Computed values

MgCdPbHgSe$_{4}$ in I$\bar{4}$, No. 82, at 6 GPa
functional: hybrid DFT (HSE06)
a-axis length: 6.068 Å
unit-cell edge length c: 12.08 Å
density: 6.426 g/cm^3
mean nearest-neighbor separation: 2.560 Å
shortest Se–neighbor distance in the first coordination shell: 2.489 Å
maximum first-shell Se–neighbour separation r$_{max}$: 2.845 Å

HfNbO6Pb2 in Fm-3m, cubic
functional: DFT (PBEsol)
D(E) averaged from about 0.2 eV below to about 0.2 eV above E$_{F}$: 0.414 states/eV per atom
total-energy difference E − E_P4/mmm: 0.05 meV atom⁻¹

BaSrTi$_{2}$O$_{6}$ in P4/mmm, No. 123, +1.6% biaxial strain in the (001) plane
functional: DFT (r2SCAN)
lattice strain Δd/d$_{0}$ of the (001) planes: -1.009 %

Ca$_{2}$Ti$_{2}$SnO$_{8}$ in C2/m, No. 12
functional: DFT (LDA)
hole effective mass m$_{h}$* harmonically averaged over directions: 2.563 m_e